[r²SCAN+rVV10 with HSE06 band edges] VTe2/1L PtTe2 junction (remark: this method failed a lab check: a barrier's change between two contacts, against spectra): electron injection barrier = 0.678 eV, hole injection barrier = -0.0273 eV
[r²SCAN+rVV10 with HSE06 band edges] CdBr2 on Mo0.25W0.75Se2 (remark: this method failed a lab check: barrier for holes): valence band step from CdBr2 to Mo0.25W0.75Se2 = 2.56 eV
[r²SCAN+rVV10] Ni3S2 (10-11) (R32)/ErSb (100) (Fm-3m) interface: work of interfacial separation = 1.10 J/m2, shortest film–substrate distance = 2.51 angstrom, work function of Ni3S2 minus that of ErSb = 0.646 eV
[r²SCAN+rVV10] Hf3AlN (001) (Cmcm)/Nb (110) (Im-3m) interface: work of interfacial separation = 3.68 J/m2, shortest film–substrate distance = 2.63 angstrom, work function of Hf3AlN minus that of Nb = -0.748 eV